DFT results

When an ordered monolayer of the thiol C8H18S (R-SH → RS* + H*, R = octyl, H* on a surface anion) on bare wurtzite ZnO(10-10) (3.98 molecules per nm², 2 per cell) is calculated with rev-vdW-DF2 (remark: this kind of calculation missed its lab check; such changes were mostly too negative), the ΔΦ (vacuum level shift, no band bending) is -0.78 eV.
When an ordered monolayer of the silanetriol C10H7F17O3Si (O-H* + R-Si(OH)3 → O-Si(OH)2R* + H2O, R = 1H,1H,2H,2H-perfluorodecyl) on OH-covered (0001) face of α-Al2O3 bearing 15.3 bridging OH groups per square nanometre (coverage 3.41 molecules nm⁻², 2 per surface cell) is calculated with optB88-vdW on rev-vdW-DF2 geometries (remark: this kind of calculation missed its lab check; such changes were mostly too negative; the silanes aren't cross-linked), the ΔΦ (vacuum level shift, no band bending) is 1.71 eV.
We ran r²SCAN+rVV10 on rev-vdW-DF2 geometries on an ordered monolayer of the thiol C2H6S (R-SH → RS* + ½ H2, R = ethyl) on bare Co(0001) surface (coverage 4.76 molecules nm⁻², 1 per surface cell) (remark: this kind of calculation missed its lab check; such changes were mostly too negative) and found that its work function shift relative to the uncoated surface is -2.12 eV.
When an ordered monolayer of the phosphonic acid C6H7O3P (R-PO(OH)2 → RPO3* + H2, R = phenyl) on bare Cu(100) surface (coverage 3.94 molecules nm⁻², 2 per surface cell) is calculated with r²SCAN+rVV10 on rev-vdW-DF2 geometries (remark: this kind of calculation missed its lab check; such changes were mostly too negative), the work function shift relative to the uncoated surface is -0.19 eV.
When an ordered monolayer of the thiol C12H10S (R-SH → RS* + ½ H2, R = biphenyl-4-yl) on bare Mo(110) surface (coverage 3.58 molecules nm⁻², 1 per surface cell) is calculated with r²SCAN+rVV10 on rev-vdW-DF2 geometries (remark: this kind of calculation missed its lab check; such changes were mostly too negative), the work function shift relative to the uncoated surface is -1.28 eV.
When an ordered monolayer of the aminosilane C14H16F17NSi (O-H* + R-SiMe2(NMe2) → O-SiMe2R* + HNMe2, R = 1H,1H,2H,2H-perfluorodecyl) on hydroxylated (0001) surface of α-quartz SiO2 (geminal silanols, 9.7 OH/nm²) (coverage 2.44 molecules nm⁻², 2 per surface cell) is calculated with BEEF-vdW on rev-vdW-DF2 geometries (remark: this kind of calculation missed its lab check; such changes were mostly too negative), the ΔΦ (vacuum level shift, no band bending) is -0.14 eV.
When an ordered monolayer of the sulfonic acid C18H38O3S (R-SO3H → RSO3* + H*, R = octadecyl, H* on a surface anion) on bare m-ZrO2(-111) surface (coverage 4.51 molecules nm⁻², 2 per surface cell) is calculated with optB88-vdW on rev-vdW-DF2 geometries (remark: this kind of calculation missed its lab check; such changes were mostly too negative), the ΔΦ (vacuum level shift, no band bending) is -0.39 eV.
We ran rev-vdW-DF2 on an ordered monolayer of the thiol C4H10S (R-SH → RS* + ½ H2, R = butyl) on bare Ag(111) surface (coverage 5.56 molecules nm⁻², 2 per surface cell) (remark: this kind of calculation missed its lab check; without the metal adatoms that real thiolates bind; such changes were mostly too negative) and found that its work function shift relative to the uncoated surface is -0.96 eV.
We ran BEEF-vdW on rev-vdW-DF2 geometries on an ordered monolayer of the phosphonic acid C11H25O4P (R-PO(OH)2 → RPO3H* + H*, R = 11-hydroxyundecyl, H* on a surface anion) on bare anatase TiO2(101) (5.17 molecules per nm², 2 per cell) (remark: this kind of calculation missed its lab check; such changes were mostly too negative; protons moved, so the layer isn't quite the equation's product) and found that its ΔΦ (vacuum level shift, no band bending) is -0.75 eV.
We ran BEEF-vdW on rev-vdW-DF2 geometries on an ordered monolayer of the thiol C8H18S (R-SH → RS* + ½ H2, R = octyl) on bare Rh(111) surface (coverage 4.6 molecules nm⁻², 2 per surface cell) (remark: this kind of calculation missed its lab check; such changes were mostly too negative) and found that its work function shift relative to the uncoated surface is -1.54 eV.
We ran rev-vdW-DF2 on an ordered monolayer of the silanetriol C11H26O4Si (O-H* + R-Si(OH)3 → O-Si(OH)2R* + H2O, R = 11-hydroxyundecyl) on β-Si3N4(0001) substrate with 6.0 OH sites/nm² and 6.0 NH sites/nm² (coverage 4 molecules nm⁻², 2 per surface cell) (remark: this kind of calculation missed its lab check; such changes were mostly too negative; the silanes aren't cross-linked) and found that its ΔΦ (vacuum level shift, no band bending) is -1.02 eV.
We ran rev-vdW-DF2 on an ordered monolayer of the carboxylic acid C12H24O2 (R-COOH → RCOO* + ½ H2, R = undecyl) on bare Ru(0001) surface (coverage 4.54 molecules nm⁻², 2 per surface cell) (remark: this kind of calculation missed its lab check; such changes were mostly too negative) and found that its work function shift relative to the uncoated surface is -1.56 eV.
We ran rev-vdW-DF2 on an ordered monolayer of the alkyne C8H6 (Si-H* + R-C≡CH → Si-CH=CHR*, R = phenyl) on dimerized Si(100)-(2×1) with each dimer atom's dangling bond saturated by one H (coverage 3.38 molecules nm⁻², 2 per surface cell) (remark: this kind of calculation missed its lab check; such changes were mostly too negative) and found that its ΔΦ (vacuum level shift, no band bending) is -0.88 eV.
We ran BEEF-vdW on rev-vdW-DF2 geometries on an ordered monolayer of the phosphonic acid C12H24F3O3P (R-PO(OH)2 → RPO3H* + ½ H2, R = 12,12,12-trifluorododecyl) on bare W(110) (4.72 molecules per nm², 1 per cell) (remark: this kind of calculation missed its lab check; such changes were mostly too negative) and found that its work function shift relative to the uncoated surface is -1.52 eV.
When an ordered monolayer of the alkene C4H8 (Ge-H* + R-CH=CH2 → Ge-CH2CH2R*, R = ethyl) on dimerized Ge(100)-(2×1) with each dimer atom's dangling bond saturated by one H (coverage 3.13 molecules nm⁻², 1 per surface cell) is calculated with rev-vdW-DF2 (remark: this kind of calculation missed its lab check; such changes were mostly too negative), the ΔΦ (vacuum level shift, no band bending) is -0.65 eV.
When an ordered monolayer of the phosphonic acid C8H19O3P (R-PO(OH)2 → RPO3H* + ½ H2, R = octyl) on bare Ir(111) surface (coverage 4.49 molecules nm⁻², 2 per surface cell) is calculated with optB88-vdW on rev-vdW-DF2 geometries (remark: this kind of calculation missed its lab check; such changes were mostly too negative; noisy by about 0.05 eV), the work function shift relative to the uncoated surface is -2.37 eV.
We ran r²SCAN+rVV10 on rev-vdW-DF2 geometries on an ordered monolayer of the thiol C4H10S (R-SH → RS* + ½ H2, R = butyl) on bare Ni(111) surface (coverage 3.85 molecules nm⁻², 1 per surface cell) (remark: this kind of calculation missed its lab check; such changes were mostly too negative) and found that its work function shift relative to the uncoated surface is -1.86 eV.
When an ordered monolayer of the amine C12H27N (R-NH2 → RNH2*, R = dodecyl) on bare monoclinic WO3(001) (3.69 molecules per nm², 2 per cell) is calculated with BEEF-vdW on rev-vdW-DF2 geometries (remark: this kind of calculation missed its lab check; such changes were mostly too negative), the ΔΦ (vacuum level shift, no band bending) is -1.96 eV.
We ran optB88-vdW on rev-vdW-DF2 geometries on an ordered monolayer of the aminosilane C22H49NSi (O-H* + R-SiMe2(NMe2) → O-SiMe2R* + HNMe2, R = octadecyl) on 4H-SiC(0001), with one OH on each top Si atom (coverage 3.05 molecules nm⁻², 1 per surface cell) (remark: this kind of calculation missed its lab check; on the hexagonally stacked one of this polytype's two terraces; such changes were mostly too negative) and found that its ΔΦ (vacuum level shift, no band bending) is -0.44 eV.
We ran BEEF-vdW on rev-vdW-DF2 geometries on an ordered monolayer of the sulfonic acid C12H26O3S (R-SO3H → RSO3* + ½ H2, R = dodecyl) on clean (100) facet of TiN (coverage 3.74 molecules nm⁻², 1 per surface cell) (remark: this kind of calculation missed its lab check; such changes were mostly too negative) and found that its work function shift relative to the uncoated surface is 1.23 eV.
When an ordered monolayer of the thiol C8H18S (R-SH → RS* + H*, R = octyl, H* on a surface anion) on bare rutile SnO2(110) (coverage 4.66 molecules nm⁻², 2 per surface cell) is calculated with rev-vdW-DF2 (remark: this kind of calculation missed its lab check; sensitive to the slab's thickness; such changes were mostly too negative; the slab's gap closes, so charge may pass between its sides), the ΔΦ (vacuum level shift, no band bending) is -2.65 eV.
When an ordered monolayer of the thiol C12H26S (R-SH → RS* + H*, R = dodecyl, H* on a surface anion) on bare m-HfO2(-111) surface (coverage 4.58 molecules nm⁻², 2 per surface cell) is calculated with optB88-vdW on rev-vdW-DF2 geometries (remark: this kind of calculation missed its lab check; such changes were mostly too negative; protons moved, so the layer isn't quite the equation's product), the ΔΦ (vacuum level shift, no band bending) is -0.71 eV.